Simulation summary

Task: estimate the rev-vdW-DF2 result for RhCl(CO)* on Si-terminated RhSi(011) (MnP prototype, b < a < c) at a preadsorbed Cl coverage of 3.8 nm⁻² (cell cross-section 1.58 nm^2).
Answer: minimum adsorbate–surface Rh–Si distance 2.27 Å, shortest Rh-Rh bond length at the adsorbate/surface interface 2.69 Å, minimum adsorbate–surface Cl–Rh distance 2.58 Å, rhodium–carbon bond length in the adsorbate 1.88 Å, carbon–oxygen bond length in the adsorbate 1.15 Å and rhodium–chlorine bond length in the adsorbate 2.37 Å